DFT results

* Fe2Co3Pt (Cmmm): EAM (force field) lowest optical phonon at the zone centre (negative if imaginary) 67.23 cm⁻¹
* ordered Ta0.5Nb0.5Mo (P2/m, no. 10): DFT (PBEsol) lowest optical phonon at the zone centre (negative if imaginary) 148.8 cm⁻¹
* ordered InP0.5Sb0.5 (P-4m2, no. 115): DFT (PBEsol) lowest optical phonon at the zone centre (negative if imaginary) 32.44 cm⁻¹
* hafnium orthosilicate (HfSiO4) (P-6m2, no. 187), biaxially strained by +1% in the (10-10) plane: DFT (PBEsol) lowest optical phonon at the zone centre (negative if imaginary) 21.86 cm⁻¹, mean electronic relative permittivity 2.264, long-wavelength refractive index (mean over directions) 1.504; vs observed: unstrained HfSiO4 (phase not stated): electronic permittivity = 3.8
* GaAlBAs3 (P3m1, no. 156): r2SCAN meta-GGA lowest optical phonon at the zone centre (negative if imaginary) 65.02 cm⁻¹
* Co4GeSi3 (P21): PET-OMat-S (machine-learned potential) lowest optical phonon at the zone centre (negative if imaginary) 119.7 cm⁻¹
* tin diiodide (SnI2) (R-3m, no. 166): rVV10 lowest optical phonon at the zone centre (negative if imaginary) 19.01 cm⁻¹
* BaSrGe2O6 (P4/mmm, no. 123): rigid-ion Morse (force field) lowest optical phonon at the zone centre (negative if imaginary) 134.2 cm⁻¹
* ScGa3N4 (Pm-3m): SevenNet-l3i5 (machine-learned potential) lowest optical phonon at the zone centre (negative if imaginary) -32.17 cm⁻¹
* vacancy-ordered double perovskite Cs2PdI6: r2SCAN meta-GGA lowest optical phonon at the zone centre (negative if imaginary) 24.21 cm⁻¹
* Zn4SnSiO8 (I-4), -0.5% biaxial strain in the (110) plane: rigid-ion Morse (force field) lowest optical phonon at the zone centre (negative if imaginary) 93.83 cm⁻¹
* NiCuAl5 (R3m, no. 160): PET-OMat-S (machine-learned potential) lowest optical phonon at the zone centre (negative if imaginary) 51.28 cm⁻¹
* CrTi2HfN4 (P2/m, no. 10): PET-OMat-S (machine-learned potential) lowest optical phonon at the zone centre (negative if imaginary) 55.04 cm⁻¹
* PbGe3 (P3m1, no. 156), constrained to the SnGe3 lattice: DFT-LDA lowest optical phonon at the zone centre (negative if imaginary) 27.85 cm⁻¹
* InGa2YN4 (P3m1, no. 156): PET-MAD-S 1.6 (machine-learned potential) lowest optical phonon at the zone centre (negative if imaginary) 52.39 cm⁻¹
* Co2ZrWO8 (Amm2, no. 38): PET-OMat-S (machine-learned potential) (remark: not the ground state) lowest optical phonon at the zone centre (negative if imaginary) 75.52 cm⁻¹
* antiferrodistortive strontium titanium oxide, ε_[001] = +1%, uniaxial: r2SCAN meta-GGA lowest optical phonon at the zone centre (negative if imaginary) -147.8 cm⁻¹
* ordered W0.5Mo0.5 (Cmmm, no. 65): CHGNet 0.3.0 (machine-learned potential) lowest optical phonon at the zone centre (negative if imaginary) 80.12 cm⁻¹
* α-NiS (P63/mmc), +3.6% biaxial strain in the (0001) plane, other dimensions held: r2SCAN meta-GGA lowest optical phonon at the zone centre (negative if imaginary) 52.41 cm⁻¹
* B2Te5 (I4/m, no. 87): DFT-LDA lowest optical phonon at the zone centre (negative if imaginary) 88.15 cm⁻¹
* ordered Ta0.25Nb0.75C (Pmm2, no. 25): PET-MAD-S 1.6 (machine-learned potential) lowest optical phonon at the zone centre (negative if imaginary) 102.4 cm⁻¹
* ordered SnS1.5Se0.5 (Cm, no. 8): PBE+D3(BJ) lowest optical phonon at the zone centre (negative if imaginary) 64.96 cm⁻¹
* SbSe3 (P4/mmm, no. 123), +3.6% shear deformation between [001] and [100]: DFT (PBEsol) lowest optical phonon at the zone centre (negative if imaginary) 39.23 cm⁻¹
* InAlAsSb (P3m1): DFT (PBEsol) lowest optical phonon at the zone centre (negative if imaginary) 40.47 cm⁻¹